When the third intermediate in the aqueous cleavage of the Si-N bond of SiF3-N(SiH3)2 (a cluster model of silicon nitride) by F⁻ (2 further explicit waters, etchant at 1 mol/L, associative path; at this point: adduct) is calculated with B3LYP-D4/C-PCM, the internuclear distance of the scissile Si–N bond to the leaving group is 2.068 Å, the d(Si–O) of the new bond is 1.742 Å and the bond angle between the newly attached and departing groups is 88 degrees. When the Si(NH2)2F-N(SiH3)2 cluster (model of silicon nitride) at the second transition state of aqueous Si-N cleavage by H3PO4 with H3O⁺ (3 further explicit waters, etchant at 1 mol/L, its parts already together, associative path; at this point: H transfer) is calculated with B3LYP-D4/C-PCM, the internuclear distance of the scissile Si–N bond to the leaving group is 1.728 Å and the modulus of the imaginary frequency ωi is 658 cm-1. When the third intermediate in the aqueous cleavage of the Si-N bond of Si(NHSiH3)(NH2)2-NHSiH3 (a cluster model of silicon nitride) by HF2⁻ with NH4⁺ (3 further explicit waters, etchant at 1 mol/L, its parts already together, associative path; at this point: adduct) is calculated with B3LYP-D4/C-PCM, the internuclear distance of the scissile Si–N bond to the leaving group is 1.821 Å. When transition state 1 of Si-N bond cleavage in Si(NH2)(OH)2-N(SiH3)2, modelling silicon nitride, by HF with HCl in water (3 further explicit waters, etchant at 1 mol/L, its parts already together, associative path; at this point: Si-F forms) is calculated with B3LYP-D4/C-PCM, the internuclear distance of the scissile Si–N bond to the leaving group is 1.705 Å, the modulus of the imaginary frequency ωi is 142 cm-1, the incipient Si–F bond length is 2.452 Å and the ∠(forming bond, bond to LG) is 83 degrees. We ran B3LYP-D4/C-PCM on the first intermediate of Si-N bond cleavage by HF in the silicon nitride cluster model Si(NH2)3-NH2 in water (1 further explicit water, etchant at 1 mol/L, associative path; at this point: adduct) and found that its internuclear distance of the scissile Si–N bond to the leaving group is 1.766 Å, its d(Si–F) of the new bond is 1.716 Å and its bond angle between the newly attached and departing groups is 92 degrees. We ran B3LYP-D4/C-PCM on the first intermediate along the reaction coordinate for breaking the Si-N bond of Si(NH2)(OH)2-NHSiH3 (a cluster representing silicon nitride) with H2PO4⁻ in aqueous medium (3 further explicit waters, etchant at 1 mol/L, associative path; at this point: adduct) and found that its internuclear distance of the scissile Si–N bond to the leaving group is 1.732 Å. We ran B3LYP-D4/C-PCM on the first intermediate in the aqueous cleavage of the Si-N bond of Si(OH)F2-NHSiH3 (a cluster model of silicon nitride) by HF with H3PO4 (3 further explicit waters, etchant at 1 mol/L, its parts already together, associative path; at this point: adduct) and found that its internuclear distance of the scissile Si–N bond to the leaving group is 1.755 Å. When the first transition state in the aqueous cleavage of the Si-N bond of Si(OH)3-N(CH3)SiH3 (a cluster model of SiCN) by H3PO4 (3 further explicit waters, etchant at 1 mol/L, associative path; at this point: Si-O forms) is calculated with B3LYP-D4/C-PCM, the internuclear distance of the scissile Si–N bond to the leaving group is 1.874 Å, the modulus of the imaginary frequency ωi is 67 cm-1, the incipient Si–O bond length is 2.502 Å and the ∠(forming bond, bond to LG) is 174 degrees. When the first activated complex in the rupture of the Si-N bond of the SiCN model cluster Si(OH)3-N(CH3)SiH3 by the combined action of HF and H3O⁺ in aqueous medium (3 further explicit waters, etchant at 1 mol/L, its parts already together, associative path; at this point: Si-F forms and H transfer) is calculated with B3LYP-D4/C-PCM, the internuclear distance of the scissile Si–N bond to the leaving group is 1.882 Å, the modulus of the imaginary frequency ωi is 204 cm-1, the incipient Si–F bond length is 2.340 Å and the ∠(forming bond, bond to LG) is 172 degrees. When the third intermediate in the aqueous cleavage of the Si-N bond of Si(NH2)2(OH)-NH2 (a cluster model of silicon nitride) by HF with H3PO4 (3 further explicit waters, etchant at 1 mol/L, its parts already together, associative path; at this point: adduct) is calculated with B3LYP-D4/C-PCM, the internuclear distance of the scissile Si–N bond to the leaving group is 1.933 Å, the d(Si–F) of the new bond is 1.640 Å and the bond angle between the newly attached and departing groups is 89 degrees. We ran ωB97X-D3(BJ) on the first-order saddle point on the gas-phase protolysis pathway from SiH3N(CH3)2 + (CH3)3CNH2 to SiH3NHC(CH3)3 + HN(CH3)2 (via the spin-singlet route) and found that its length of the breaking Si–N bond is 1.90 Å, its Mayer bond order for the Si-N bond being cleaved is 0.73, its length of the breaking H–N bond is 1.37 Å, its Mayer bond order for the H-N bond being cleaved is 0.42, its d(Si–N) of the forming bond is 2.03 Å and its Mayer bond order between the bond-forming Si and N atoms is 0.63. When the first intermediate of Si-N bond cleavage by HF in the silicon nitride cluster model SiF3-N(SiH3)2 in water (6 further explicit waters, etchant at 1 mol/L, associative path; at this point: adduct) is calculated with B3LYP-D4/C-PCM, the internuclear distance of the scissile Si–N bond to the leaving group is 1.727 Å.